Calculated properties

Formula; Symmetry; Theory; Lowest optical phonon frequency at Γ (imaginary shown as negative) [cm^-1]
La4AsP2Se; P2/m; HSE06; 86.95
C4H14I2CoN2O6; P2_1/c; PET-OMat-S (machine-learned potential); 26.49